Calculated properties

We ran PBE0-D3(BJ)//ωB97X-D3(BJ) on the gas-phase dissociation AlH(OiPr) → Al(OiPr) + H (remark: not checked against measurements) and found that its bond dissociation energy at 0 K is 1.47 eV.
When the unimolecular decomposition of Mo(O)H₂(g) to MoH₂(g) and O(g) is calculated with r2SCAN-D4//ωB97X-D3(BJ) (remark: not checked against measurements), the bond dissociation energy at 0 K is 6.45 eV.
When the gas-phase dissociation Si(NEt2)2 → Si(NEt2) + NEt2 is calculated with PBE0-D3(BJ)//ωB97X-D3(BJ) (remark: not checked against measurements), the bond dissociation energy at 0 K is 3.30 eV.
We ran ωB97M-V//ωB97X-D3(BJ) on the gas-phase dissociation GaMe2(SMe) → GaMe(SMe) + CH3 (remark: not checked against measurements) and found that its bond dissociation energy at 0 K is 3.19 eV.
We ran B2GP-PLYP-D3(BJ)//ωB97X-D3(BJ) on the gas-phase dissociation InOF → InF + O (remark: not checked against measurements) and found that its bond dissociation energy at 0 K is 1.99 eV.
We ran r2SCAN-D4//ωB97X-D3(BJ) on the gas-phase dissociation As(tBu)Cl2 → As(tBu)Cl + Cl (remark: not checked against measurements) and found that its bond dissociation energy at 0 K is 3.35 eV.
When the gas-phase dissociation ZrCl(OEt) → Zr(OEt) + Cl is calculated with PBE0-D3(BJ)//ωB97X-D3(BJ) (remark: not checked against measurements; a ground state's spin is unsure), the bond dissociation energy at 0 K is 5.32 eV.
When gas-phase YCl₃(NH₃) fragmentation yielding YCl₃ and NH₃ is calculated with ωB97M-V//ωB97X-D3(BJ) (remark: not checked against measurements), the bond dissociation energy at 0 K is 1.47 eV.